Computed values

cubic Au3La (Fm-3m) / DFT (r2SCAN) / average Bader volume of La 19.6 Å^3 / average Bader volume of Au 23.3 Å^3
CaMgAgSn2 (I-4m2) / DFT (r2SCAN) / calculated band-gap energy 0.00 eV
tetragonal Ca2Ni3P4Pd (P-4m2) / DFT (r2SCAN) / formation energy -0.87 eV per atom
Mg2SnSe4 (Pnma) / r2SCAN+rVV10 shifted to the HSE06 gap / a-axis refractive index at 589 nm 2.67 / index of refraction along b at a wavelength of 589 nm 2.67 / index of refraction along c at a wavelength of 589 nm 2.90
orthorhombic B11Ba4FO20 (Cmc21) / hybrid DFT (HSE06) / calculated band-gap energy 6.69 eV
rhombohedral Co8MgSc3 (R3m) / DFT (r2SCAN) / average Bader volume of Sc 10.7 Å^3 / average Bader volume of Mg 5.6 Å^3 / average Bader volume of Co 15.7 Å^3
monoclinic BiO9Sb3 (P21/m) / r2SCAN shifted to the HSE06 gap / photon energy at which the direct absorption coefficient reaches 1 μm⁻¹ 4.07 eV / calculated optical absorption onset relative to E_g 0.39 eV / photon energy at which the direct absorption coefficient reaches 10 μm⁻¹ 4.30 eV / linear absorption coefficient (direct transitions, 589 nm) 0.00 per μm / ideal solar cell efficiency for a 0.5 μm thick absorber with direct absorption only 0.1 %
tetragonal La5RuTe4 (I4/m) / r2SCAN+rVV10 / ρλ product along the least favorable axis 97.2 ×10⁻¹⁶ Ω m²
cubic Al2S4Zn (Fd-3m) / DFT (r2SCAN) / average Bader volume of Zn 13.3 Å^3 / average Bader volume of Al 4.6 Å^3 / average Bader volume of S 25.8 Å^3
tetragonal AgAuPtZn (P4mm) / DFT (r2SCAN) / average Bader volume of Pt 18.3 Å^3 / average Bader volume of Ag 15.5 Å^3 / average Bader volume of Au 19.1 Å^3 / average Bader volume of Zn 10.4 Å^3
monoclinic CoFe3Pt6 (P21/m) / DFT (r2SCAN) / m(Co) 2.22 μ_B
Sc2HfNi4Ge2Si2 (Immm) / DFT (r2SCAN) / interband ε_2 at 3 eV 14 / interband ε_2 at 5 eV 10